Simulation summary

We ran SevenNet-l3i5 (machine-learned potential) on a TaNi2Ga(110) slab (Fm-3m, No. 225) (10.4 Å thick layer) and found that its surface energy γ is 1.47 J/m2.
We ran r2SCAN+D3(BJ)-ATM+SOC on a V2CSn MAX phase(11-20) slab (6.2 Å thick layer) (remark: doubtful: it includes the strain energy of another functional's geometry) and found that its surface energy γ is 2.34 J/m2.
We ran HSEsol on the (010) surface of Ca2ZrO4 (Pbam) (9.8 Å film) (remark: doubtful: it includes the strain energy of another functional's geometry) and found that its surface energy γ is 1.21 J/m2.
We ran PET-OMat-S (machine-learned potential) on the (100) surface of SrPd2Au4 (I4/mmm) (10.4 Å film) and found that its surface energy γ is 0.84 J/m2.
We ran vdW-DF3-opt1 on the (100) surface of BaSF (C2/m) (5.9 Å film) (remark: doubtful: it includes the strain energy of another functional's geometry) and found that its surface energy γ is 0.77 J/m2.
When the (100) surface of Mn4Co3Ni (I4/mmm) (10.0 Å film) is calculated with MEAM (force field), the surface energy γ is 1.60 J/m2.
When a Tl2ReCl2Br4(110) slab (C2/m, No. 12) (23.0 Å thick layer) is calculated with r2SCAN+rVV10 (remark: not the ground state), the surface energy γ is 0.17 J/m2.
When a Cu6Zn5Al(010) slab (Cmmm, No. 65) (6.3 Å thick layer) is calculated with PET-MAD-S 1.6 (machine-learned potential), the surface energy γ is 1.34 J/m2.